Q: What does HSE give for a defect pair of Al on the Hf site and Al on the Hf site (Al$_{\mathrm{Hf}}$–Al$_{\mathrm{Hf}}$) in monoclinic HfO$_2$ (No. 14) (charge -1, spin 1/2, about C1 symmetry, nucleus: O with 1 Al at 1.95 Å and 2 Hf at 2.01 to 2.03 Å, 2.54 Å from the atom with the most spin) (remark: this charge is never the stable one)?
A: The isotropic ¹⁷O hyperfine coupling a is -6.12 MHz, the axial ¹⁷O hyperfine coupling b (A∥ = a + 2b) is -6.10 MHz, the quadrupole coupling eQVzz/h of ¹⁷O is -0.78 MHz, the field-gradient asymmetry η is 0.20, the net spin on the atom (in its Voronoi cell) is 0.033 electrons and the net s spin on the atom (in its PAW sphere) is 0.001 electrons.

Q: What does r2SCAN molecular dynamics give for one impact of a neutral 50 eV Ar atom on α-quartz SiO$_2$(0001) with 9.7 geminal silanol groups/nm², dosed with 2.8 HCl/nm² (incident along the normal, on a line that passes 1.88 Å from Cl 2.1 Å above the top and 0.48 Å from H 0.6 Å above the top, slab at 0 K, depths below the host's highest atom, negative above it) (remark: the total energy wasn't well conserved; one trajectory, not a mean)?
A: The kinetic energy of the projectile (at 26.5 fs) is 36.44 eV, the kinetic energy of the projectile (at 29.8 fs) is 25.53 eV, the kinetic energy of the projectile (at 52.6 fs) is 3.24 eV, the kinetic energy of the projectile (at 130.4 fs) is 0.40 eV, the kinetic energy of the projectile (at 243.5 fs) is 1.30 eV and the kinetic energy of the projectile (at 314.6 fs) is 1.41 eV.

Q: What does ωB97X-D3(BJ) give for an intermediate of the gas-phase reaction Ru(C2H5)Cp(CO)2 + Si(OH)(CH3)(OSiH3)2 → Ru(OSi(CH3)(OSiH3)2)Cp(CO)2 + C2H6 (singlet, in which the incoming O or N is bound to a CO's carbon, off the path; second reactant: a molecular model of a silanol beside a methyl; surface modeled: a low-k organosilicate)?
A: The Ru-C distance (bond that the reaction breaks) is 2.58 Å, the Ru-C Mayer bond order (bond that the reaction breaks) is 0.25, the H-O distance (bond that the reaction breaks) is 3.44 Å, the H-O Mayer bond order (bond that the reaction breaks) is 0.00, the Ru-O distance (bond that the reaction forms) is 2.88 Å and the Ru-O Mayer bond order (bond that the reaction forms) is 0.00.

Q: What does r2SCAN with semicore states give for an In atom (bonded to 6 O at 2.10 to 2.49 Å) in amorphous oxide of In and Ga in the atomic ratio 2:1 (non-defective cell, melt-quench realization 7) (remark: such values missed their lab check, which had only other elements; a learned potential made the glass)?
A: The quadrupole coupling C_Q of ¹¹⁵In is 210 MHz.

Q: What does HSE06 + transition-state theory with a kT/h prefactor give for a Si dangling bond (backed by two Si and one Ge, a model of the Pb1 centre) near the interface of SiO$_2$ on strained Si$_{0.75}$Ge$_{0.25}$(001), lattice-matched in-plane to Si (1.0 Å into the Si0.75Ge0.25 from interface 1, total charge 0, reaction: Si-H → bare Si + H on a nearby anion) (remark: one path at one site in one model; this method missed its lab check)?
A: The log10 of the zero-point-corrected forward rate per second (at 125 °C) is -21.9, the log10 of the zero-point-corrected forward rate per second (at 400 °C) is -7.4, the log10 of the zero-point-corrected reverse rate per second (at 125 °C) is 9.9 and the log10 of the zero-point-corrected reverse rate per second (at 400 °C) is 11.3.

Task: estimate the BEEF-vdW + harmonic transition-state theory on rescaled rev-vdW-DF2 geometries and vibrations result for N out-diffusion at the Ti(0001) surface (1.9 at./nm² of N, subsurface-to-surface migration between the most stable sites, starting depth up to 2.15 Å) (remark: the same calculation in rev-vdW-DF2 missed its lab check; magnetic, but relaxed without spin).
Answer: log10 of the rate constant in s⁻¹ (200 °C) 2.0, log10 of the rate constant in s⁻¹ (300 °C) 3.9 and log10 of the rate constant in s⁻¹ (400 °C) 5.3

Task: estimate the r2SCAN ΔSCF result for a Zn atom (neighbours O at 1.96, 1.98 and 2.05 Å; H at 1.58 Å; nearest metal Zn at 2.87 Å; 1.58 Å from the defect) at interstitial H (charge -1; as H on metal; nearest metals Zn at 1.6 Å, In at 2.2 Å, Zn at 2.6 Å, Ga at 2.7 Å and Ga at 3.1 Å) in amorphous oxide with a metal composition of In:Ga:Zn = 1:3:6 (remark: not checked against measurements; a learned potential made the glass; usually not the lowest form at this charge; includes a lasting rearrangement of the glass; without the cell's charged background, about 0.2 eV higher per unit of positive charge).
Answer: core-level Zn 2p binding-energy shift (relative to its element's mean in the defect-free film) 0.05 eV

Task: estimate the binary-encounter-Bethe (BEB) theory on Hartree-Fock orbitals with an ωB97M-V threshold result for gaseous MnCp(CO)(NCMe) (name: (acetonitrile)(carbonyl)(cyclopentadienyl)manganese) (remark: not checked against measurements; a ground state's spin is unsure).
Answer: total electron-impact ionization cross section at 50 eV 20.9 Å², total electron-impact ionization cross section at 70 eV 22.6 Å², total electron-impact ionization cross section at 100 eV 22.5 Å², total electron-impact ionization cross section at 200 eV 18.6 Å², total electron-impact ionization cross section at 500 eV 11.3 Å² and total electron-impact ionization cross section at 1000 eV 6.96 Å²

Task: estimate the r2SCAN+rVV10 result for a surface Zn atom (bonded to 3 O; 1.4 Å below the adsorbate-free surface's top heavy atom) beside intact adsorbed SiH4 on hydroxyl-terminated wurtzite ZnO(0001) with bridging OH at a surface density of 5.6 nm⁻² (θ = 0.92 nm⁻²) (remark: the slab has an unscreened polarization field; at best metastable, as a reacted form is lower; a bond of the surface opens).
Answer: shortest bond length Zn-O 1.92 Å and longest bond length Zn-O 1.94 Å

Q: What does r²SCAN give for an extra Mn atom in amorphous Si3N4 (charge +1, mean over cells) (remark: a learned potential made the glass; the guest binds to a flaw of the glass in some cells)?
A: The Bader charge of Mn (at the start of migration) is 1.29 e, the net spin moment (at the start of migration) is 4 μB, the distance from Mn to its nearest atom (at the start of migration) is 2.03 Å and the strain energy of the glass (at the start of migration) is 2.57 eV.

Task: estimate the r2SCAN ΔSCF on r2SCAN+rVV10 geometries result for a C atom (bonded to 2 H, C and Zn; C-C 1.53 Å, C-Zn 1.99 Å) of intact adsorbed ZnEt2 on beta-Si$_3$N$_4$ (10$\bar{1}$0) (clean surface) (θ = 0.76 nm⁻²) (remark: not checked against measurements; at best metastable, as a reacted form is lower).
Answer: core-level C 1s binding-energy shift (relative to C bonded to 2 H, C and Zn in gaseous ZnEt2) -1.64 eV, initial-state part of the C 1s shift (relative to C bonded to 2 H, C and Zn in gaseous ZnEt2) -0.27 eV and final-state (screening) part of the C 1s shift (relative to C bonded to 2 H, C and Zn in gaseous ZnEt2) -1.37 eV

Q: What does r²SCAN give for α-Ga2O3 (R-3c) with Zr on 3.12% of the Ga sites (1.3×10²¹ cm⁻³) (periodic array of neutral dopants, at the undoped r2SCAN lattice, site symmetry 3) (remark: not checked against measurements)?
A: The mean nearest-neighbor distance of Zr is 2.081 Å, the shortest nearest-neighbor distance of Zr is 2.001 Å, the longest nearest-neighbor distance of Zr is 2.161 Å, the displacement of Zr from the lattice site is 0.06 Å and the mean nearest-neighbor distance of the replaced atom in the undoped host is 1.999 Å.

Q: What does PBEsol at r2SCAN's lattice give for a defect pair of Al on the Ti site and a H interstitial defect (Al$_{\mathrm{Ti}}$–H$_{\mathrm{i}}$) in tetragonal SrTiO$_3$ (charge 0, C1 but nearly Cs symmetry, local vibrational mode: the 3rd highest of 3, a bend or wag of H across its bond to O) (remark: the perfect host has unstable modes in r2SCAN; may lie within the host's longitudinal optical band)?
A: The harmonic wavenumber is 901 cm-1.

Q: What does RPBE//rev-vdW-DF2 give for Ru(dmbd)(CO)3 adsorbed on Ru(10-15) precovered with 5.9 NH per nm² (1.69 nm² cell, dmbd: 2,3-dimethylbutadiene) (remark: the same calculation in rev-vdW-DF2 missed its lab check on clean surfaces; the layer rearranges into a higher form than its reference, and a lower one may exist; an adsorbed state may be short-lived; the search may have missed a lower arrangement of the layer)?
A: The adsorption energy (negative if bound) is -0.28 eV.

Q: What does r²SCAN give for grain-boundary diffusion of O in the Σ9 (221)[1$\bar{1}$0] symmetric tilt boundary of bcc W (remark: this method missed its lab check)?
A: The activation energy including any defect formation (along [1-10]) is 1.55 eV, the activation energy including any defect formation (along [11-4]) is 1.55 eV, the activation energy in the easiest direction minus the bulk's is 1.38 eV and the activation energy in the easiest direction minus the bulk's, plus the segregation energy is -2.15 eV.

Q: What does ωB97X-D3(BJ) give for the reactant complex of the gas-phase ligand exchange Ir(EtCp)(cod) + AlCl3 → Ir(cod)Cl + Al(EtCp)Cl2 (singlet; cod: 1,5-cyclooctadiene)?
A: The Ir-C distance (bond that the reaction breaks) is 2.17 Å, the Ir-C Mayer bond order (bond that the reaction breaks) is 2.06, the Al-Cl distance (bond that the reaction breaks) is 2.13 Å, the Al-Cl Mayer bond order (bond that the reaction breaks) is 1.11, the Ir-Cl distance (bond that the reaction forms) is 4.26 Å and the Ir-Cl Mayer bond order (bond that the reaction forms) is 0.00.

Task: estimate the transition-state theory with Eckart tunneling on r2SCAN-D4//ωB97X-D3(BJ) result for the gas-phase abstraction Pt(CH3)2(cod) + Br → Pt(cyclo[CH2CH2CHCHCH2CHCHCH])(CH3)2 + HBr (cod: 1,5-cyclooctadiene) (remark: not checked against measurements).
Answer: log10 of the rate constant in cm³ molecule⁻¹ s⁻¹ (100 °C, high-pressure limit) -9.6, log10 of the rate constant in cm³ molecule⁻¹ s⁻¹ (200 °C, high-pressure limit) -9.5, log10 of the rate constant in cm³ molecule⁻¹ s⁻¹ (300 °C, high-pressure limit) -9.5 and log10 of the rate constant in cm³ molecule⁻¹ s⁻¹ (400 °C, high-pressure limit) -9.5

Task: estimate the result of a collision-limit estimate on PBE0-D3(BJ) for the gas-phase reaction Ca(Me-amd)2 → Ca(Me-amd) + Me-amd (Me-amd: N,N'-dimethylacetamidinato) (remark: not checked against measurements).
Answer: log10 of an upper bound on the high-pressure rate constant in s⁻¹ (200 °C) -23.9, log10 of an upper bound on the high-pressure rate constant in s⁻¹ (300 °C) -16.1 and log10 of an upper bound on the high-pressure rate constant in s⁻¹ (400 °C) -10.6

Q: What does TASK give for B on Si's site with added H near the interface of pseudomorphic Si0.75Ge0.25 on Si(001) (3.4 Å into the Si0.75Ge0.25 from interface 1) (remark: one site in one model; shallow levels aren't counted)?
A: The stable charge across the gap of Si0.75Ge0.25 is 0.00 e.

Task: estimate the r²SCAN result for a defect pair of Si on the La site and the O self-interstitial (Si$_{\mathrm{La}}$–O$_{\mathrm{i}}$) in A-type La$_2$O$_3$ (defect charge -1, O site with CN = 4, host d(O–La) = 2.37–2.45 Å) (remark: such values missed their lab check, which had only other elements).
Answer: initial-state La 3d binding-energy shift from the perfect crystal (one atom 4.9 Å from the defect's centre) -0.11 eV, initial-state La 3d binding-energy shift from the perfect crystal (one atom 6.2 Å from the defect's centre, the lower in value of 2 sorts there) -0.55 eV, initial-state La 3d binding-energy shift from the perfect crystal (mean over 2 atoms 6.2 Å from the defect's centre, the higher in value of 2 sorts there) -0.43 eV and initial-state La 3d binding-energy shift from the perfect crystal (one atom 7.4 Å from the defect's centre) -0.34 eV

Q: What does RPBE give for an ordered alloy with C on 1 of 8 N sites in TiN (Fm-3m) (neutral Ti8N7C cell of symmetry Fm-3m, in tension along [100], other stresses relaxed) (remark: not checked against measurements; earlier instabilities weren't tested; the pure host has one before its peak; too small to tell from the k-mesh's error)?
A: The change in the ideal tensile strength from the pure host's is -0.7 %.

Q: What does PBEsol on r2SCAN geometries give for In migration by the interstitial mechanism in Mo2C (Pbcn) (axes a < c < b) (remark: not checked against measurements)?
A: The migration barrier (along [001]) is 0.55 eV, the migration barrier (in all three dimensions) is 1.82 eV and the solution energy at the highest saddle (against bulk In) is 8.33 eV.

Task: estimate the r2SCAN on PBEsol geometries result for amorphous solid Ti$_{60}$Si$_{15}$N$_{25}$ (melt-quench model) (remark: a learned potential made the glass).
Answer: rough share of the projected density of states at the Fermi level (on Ti) 95 %, rough share of the projected density of states at the Fermi level (on Si) 2 % and rough share of the projected density of states at the Fermi level (on N) 3 %

Q: What does PBEsol on r2SCAN+rVV10 geometries give for the Pt(111)/w-AlN(0001)/Pt(111) capacitor in short circuit (8 cation planes thick, fcc Pt strained to fit the film, abrupt single-domain model, with 2/3 N added for each outermost cation at its top interface, polarized toward the top interface) (remark: not checked against measurements; an electrode reconstructed; an electrode reconstructed in the reference capacitor)?
A: The shift of the top interface's electron barrier from the stoichiometric interface's is -0.16 eV.

Task: estimate the TASK on r2SCAN geometries result for anatase-phase TiO$_2$ (space group I41/amd) with 1.56% of the O atoms replaced by Cl (9.1×10²⁰ cm⁻³) (periodic array of neutral dopants, undoped r2SCAN lattice, site symmetry m, no SOC) (remark: not checked against measurements; another form is close in energy, and other methods may prefer it).
Answer: Fermi level above the conduction band edge (undoped host with as many electrons in rigid bands) 0.302 eV and density of states at the Fermi level (undoped host with as many electrons in rigid bands) 5.5e+21 per eV per cm³

Q: What does LDA give for Sc,Mo-codoped polar orthorhombic HfO$_2$ (Pca2₁) with 6.25% Sc and 3.12% Mo on the cation sites (zero external stress, one special quasi-random Hf$_{29}$Sc$_2$MoO$_{64}$ cell, domain-wall-free switching with interchange of the spacer and polar layers) (remark: not checked against measurements; another path to the same state is lower)?
A: The switching barrier is 123.5 meV per formula unit.

Q: What does rev-vdW-DF2 give for O3 adsorbed on bare TiC(100) (coverage 0.82 per nm², intact) (remark: at best metastable, as a reacted form is lower in r2SCAN+rVV10)?
A: The shortest bond from adsorbate O to surface Ti is 1.97 Å.

Q: What does ωB97M-V on a saddle from the learned potential OrbMol-v2 give for the gas-phase oxidative addition IrCp + CH4 → IrH(CH3)Cp (remark: not checked against measurements; DFT didn't confirm this saddle; strong spin-orbit coupling is left out)?
A: The transition-state electronic energy relative to the separated reactants (singlet path, step 1 of 2) is 33.4 kJ/mol and the transition-state electronic energy relative to the separated reactants (triplet path, step 1 of 2) is -4.7 kJ/mol.

Q: What does r2SCAN-D4/SMD//B3LYP-D4 give for splitting of Si(CH$_3$)(OH)$_2$–OSiH$_3$ (a cluster mimicking low-k organosilica) at the Si–O bond by H$_3$PO$_4$ under aqueous conditions (2 additional explicit water molecules, 1 M etchant, associative mechanism) (remark: this method missed its lab check)?
A: The Gibbs energy of the reactant complex relative to the separated reactants (25 °C) is 6.7 kJ/mol, the Gibbs energy of the first transition state relative to the separated reactants (Si-O forms, 25 °C) is 64.6 kJ/mol, the Gibbs energy of the intermediate relative to the separated reactants (adduct, 25 °C) is 57.3 kJ/mol, the Gibbs energy of the second transition state relative to the separated reactants (Si-O breaks and 3 H transfers, 25 °C) is 71.9 kJ/mol and the Gibbs energy of the product complex relative to the separated reactants (25 °C) is 14.3 kJ/mol.

Q: What does RPBE ΔSCF on r2SCAN+rVV10 geometries give for a Cl atom (bonded to Ta, and to Co of the surface; one of 2 alike) of intact adsorbed TaCl5 on clean Co(0001) (θ = 1.19 nm⁻²) (remark: not checked against measurements)?
A: The core-level Cl 2p3/2 binding-energy shift (relative to Cl bonded to Ta in gaseous TaCl5, a mean over 5 such atoms, after adding the adsorbate-free surface's work function) is -2.26 eV.

Q: What does r²SCAN give for an O atom (of a hydroxyl; neighbours Ga at 1.96 Å (which has 5 O), In at 2.17 Å (4 O); H at 0.978 Å; 0.98 Å from the defect) at interstitial H (charge -1; as a hydroxyl; nearest metals Ga at 2.4 Å, In at 2.8 Å, Ga at 2.9 Å, Ga at 3.1 Å and Ga at 3.4 Å) in amorphous In-Ga oxide (In:Ga = 1:2) (remark: such values missed their lab check; a learned potential made the glass; metals trap two of the electrons, and in HSE06 such forms are almost never as stable as charge +1; the sign means little, as η is near 1)?
A: The quadrupole coupling C_Q of ¹⁷O is 6.08 MHz and the field-gradient asymmetry η is 0.95.

Q: What does transition-state theory on r2SCAN+rVV10 give for the reaction PH3(g) → PH2* + H* (dissociative adsorption; PH2 goes to the In atom and H to the Sb atom) at two bonded surface atoms (bare In and bare Sb) on adsorbate-free InSb(110) (1.80 nm² simulation cell) (remark: this method missed its lab check on barriers)?
A: The log10 of the rate of crossing the barrier in s⁻¹ (from the gas at 1 Torr, per free site, 300 °C) is -4.6, the log10 of the rate of crossing the barrier in s⁻¹ (from the gas at 1 Torr, per free site, 400 °C) is -3.5, the log10 of the rate of crossing the barrier in s⁻¹ (from the gas at 1 Torr, per free site, 500 °C) is -2.7, the log10 of the rate constant of crossing the barrier in s⁻¹ (from the adsorbed state, 300 °C) is -0.1, the log10 of the rate constant of crossing the barrier in s⁻¹ (from the adsorbed state, 400 °C) is 1.7 and the log10 of the rate constant of crossing the barrier in s⁻¹ (from the adsorbed state, 500 °C) is 3.0.